MgLaScO4 (space group No. 107), m/n superlattice, m = 1, n = 1 by GGA-PBEsol -> electron band mass 0.63 mₑ
HfTiSi2O8 (space group Cmmm), 2 + 2 superlattice by GGA-PBE -> electron band mass 0.83 mₑ
bulk Janus 3R-MoSSe by PBE+D3(BJ) -> electron band mass 0.58 mₑ
TiPtSi (space group F-43m) by GGA-PBE -> electron band mass 0.54 mₑ
KGeSb (space group No. 186) by GGA-PBEsol (remark: doubtful: the gap is so narrow that the bands may be inverted) -> electron band mass 0.08 mₑ
LaLuTa2O8 (space group No. 5), m/n superlattice, m = 1, n = 1 by GGA-PBE (remark: doubtful) -> electron band mass 1.54 mₑ
SrPbBiTaO6 (space group No. 8), m/n superlattice, m = 1, n = 1 by r²SCAN -> electron band mass 0.85 mₑ
SiGeN2O (space group No. 8), m/n superlattice, m = 2, n = 2 by GGA-PBEsol -> electron band mass 0.53 mₑ
tantalum(III) nitride (space group No. 109) by LDA -> electron band mass 0.45 mₑ
HfZrSn2S6Se2 (space group P3m1), 1 + 1 superlattice by vdW-DF-cx -> electron band mass 0.56 mₑ
Zn3Cd3S2Se2Te2 (space group No. 6), m/n superlattice, m = 1, n = 1 by vdW-DF-cx -> electron band mass 0.09 mₑ
Li2TaNbO6 (space group No. 146), m/n superlattice, m = 2, n = 2 by GGA-PBEsol (remark: doubtful) -> electron band mass 1.44 mₑ
GaAlAsP (space group No. 7), m/n superlattice, m = 2, n = 2 by GGA-PBEsol -> electron band mass 0.11 mₑ
KTlTeCl6 (space group No. 166), m/n superlattice, m = 2, n = 2 by r²SCAN (remark: doubtful) -> electron band mass 0.55 mₑ
ordered Na0.5Li0.5Se (space group No. 194) by GGA-PBE -> electron band mass 0.31 mₑ
ordered ZnSe0.5S0.5 (space group No. 156), m/n superlattice, m = 4, n = 4 by GLLB-SC -> electron band mass 0.16 mₑ